DFT results

Compound  Symmetry  System  Method  Remark  Result
tetragonal NbRh3Ga2  P4/mmm, no. 123  at the lattice parameters of VRh3Ga2  PET-OMat-S (machine-learned potential)  -  lowest zone-center optical phonon frequency (negative if imaginary) 100.8 1/cm
tetragonal Na3Hg2In3Te8  P-4, no. 81  at p = 1.5 GPa  hybrid DFT (HSE06)  -  lowest zone-center optical phonon frequency (negative if imaginary) 10.64 1/cm
rhombohedral H3SBr  R3m, no. 160  under uniaxial strain of +3% in the [1-100] direction, other dimensions fixed  BEEF-vdW  doubtful: it relaxed to a cell whose proportions differ from the given one's by over 8%  lowest zone-center optical phonon frequency (negative if imaginary) 79.88 1/cm
W2HfSi2C5  P3m1  -  DFT (PBEsol)  -  lowest zone-center optical phonon frequency (negative if imaginary) -26.07 1/cm
orthorhombic ScZnGaO4  Imma, no. 74  -  DFT (PBEsol)  -  lowest zone-center optical phonon frequency (negative if imaginary) 107.6 1/cm; average ε∞ 4.461; Tr(κL)/3 at 300 K 12.81 W/m·K; direction-averaged lattice contribution to the thermal conductivity at 300 K with every element isotopically pure 12.92 W/m·K; n∞ (orientational average) 2.112
tetragonal LaPtSiN  P4/nmm, no. 129  -  DFT (PBEsol)  -  lowest zone-center optical phonon frequency (negative if imaginary) 73.07 1/cm; phonon resistivity ρph perpendicular to c at T = 300 K 38.22 μΩ·cm; c-axis electron-phonon resistivity at 300 K 22.80 μΩ·cm; dimensionless electron–phonon coupling λel-ph 0.334; mean free path le of conduction electrons at 300 K 6.893 nm
rhombohedral Ti3Te5Se  R3, no. 146  -  rVV10  -  lowest zone-center optical phonon frequency (negative if imaginary) 84.99 1/cm
tetragonal Mg3ZnAg2  P4/mmm, no. 123  -  hybrid DFT (HSE06)  -  lowest zone-center optical phonon frequency (negative if imaginary) 76.12 1/cm
monoclinic BaAg2TiF8  P2/m, no. 10  at p = 8 GPa  DFT (r2SCAN)  -  lowest zone-center optical phonon frequency (negative if imaginary) 38.45 1/cm; average ε∞ 3.027; n∞ (orientational average) 1.740
tetragonal MgCd4Te5  I-4m2, no. 119  -1% isotropic strain within the (001) plane  DFT (r2SCAN)  -  lowest zone-center optical phonon frequency (negative if imaginary) 29.32 1/cm
orthorhombic SrSnO3  Imma, no. 74  under +6.75% shear between [001] and [100]  r²SCAN+D3(BJ)-ATM  -  lowest zone-center optical phonon frequency (negative if imaginary) 25.04 1/cm; average ε∞ 3.969; n∞ (orientational average) 1.992
monoclinic Cu3Ni2  C2/m, no. 12  at the lattice parameters of Mo3Ni2  EAM (force field)  -  lowest zone-center optical phonon frequency (negative if imaginary) 53.92 1/cm
trigonal CsGaPH  P3m1, no. 156  -  DFT (PBEsol)  -  lowest zone-center optical phonon frequency (negative if imaginary) 72.49 1/cm; average ε∞ 7.270; n∞ (orientational average) 2.696
rhombohedral Ta2W5  R-3m, no. 166  -  EAM (force field)  -  lowest zone-center optical phonon frequency (negative if imaginary) 116.9 1/cm
YInN2  I-42d  -  MACE-MPA-0 (machine-learned potential)  -  lowest zone-center optical phonon frequency (negative if imaginary) 119.9 1/cm
trigonal ZrCo2P2  P-3m1, no. 164  under uniaxial strain of +3% in the [11-20] direction, other dimensions fixed  DFT (PBEsol)  -  lowest zone-center optical phonon frequency (negative if imaginary) 160.4 1/cm
orthorhombic Zr2SSeTe2  Imm2, no. 44  -  MACE-MPA-0 (machine-learned potential)  -  lowest zone-center optical phonon frequency (negative if imaginary) 52.49 1/cm
rhombohedral MgHg3S2Se2  R3m, no. 160  at the lattice parameters of MgCd3S2Se2  DFT (PBEsol)  -  lowest zone-center optical phonon frequency (negative if imaginary) 18.36 1/cm
orthorhombic Ag4Al3  Immm, no. 71  -2% isotropic strain within the (001) plane  DFT (r2SCAN)  -  lowest zone-center optical phonon frequency (negative if imaginary) 61.26 1/cm
orthorhombic KNa2CaH5  Immm, no. 71  -  DFT (PBEsol)  -  lowest zone-center optical phonon frequency (negative if imaginary) -171.7 1/cm; average ε∞ 3.158; n∞ (orientational average) 1.777
trigonal Ge2Sn4Se5Te  P3m1, no. 156  -1% isotropic strain within the (11-20) plane  SevenNet-l3i5 (machine-learned potential)  -  lowest zone-center optical phonon frequency (negative if imaginary) 24.14 1/cm
rhombohedral Pb5SSe3Te  R3m, no. 160  -  SevenNet-l3i5 (machine-learned potential)  -  lowest zone-center optical phonon frequency (negative if imaginary) 24.49 1/cm
hexagonal Hf2Sn  P63/mmc, no. 194  -  PET-OMat-S (machine-learned potential)  -  lowest zone-center optical phonon frequency (negative if imaginary) 43.67 1/cm
trigonal CdSnSe  P3m1, no. 156  -  DFT-LDA  -  lowest zone-center optical phonon frequency (negative if imaginary) 76.25 1/cm
monoclinic Na2SiN2  C2/m, no. 12  at the lattice parameters of Na2CN2  GAM  -  lowest zone-center optical phonon frequency (negative if imaginary) -26.66 1/cm; average ε∞ 4.248; n∞ (orientational average) 2.061
CuAgGaBO4  I-4  -  DFT (PBEsol)  -  lowest zone-center optical phonon frequency (negative if imaginary) -63.76 1/cm
monoclinic TlGaCl2F4  C2/m, no. 12  -  DFT (PBEsol)  -  lowest zone-center optical phonon frequency (negative if imaginary) 58.49 1/cm
W3Sn  Pm-3n  -  DFT (PBEsol)  -  lowest zone-center optical phonon frequency (negative if imaginary) 81.20 1/cm
Y2RuCoZn  Imm2  -  DFT (r2SCAN)  -  lowest zone-center optical phonon frequency (negative if imaginary) 108.4 1/cm
Zn4HgTe5  R3m  -  Stillinger-Weber (force field)  -  lowest zone-center optical phonon frequency (negative if imaginary) 27.18 1/cm
monoclinic PbSn2ZnTe4  C2/m, no. 12  at the lattice parameters of CdSn2ZnTe4  DFT (PBEsol)  -  lowest zone-center optical phonon frequency (negative if imaginary) 52.83 1/cm
tetragonal Pt2AgAu5  I4/mmm, no. 139  -2% [110] uniaxial strain  EAM (force field)  -  lowest zone-center optical phonon frequency (negative if imaginary) 45.97 1/cm